{"compound": "Pd₂CdSi", "space_group": "P2₁, No. 4", "method": "DFT (r2SCAN)", "volume [Å³ per atom]": 15.8}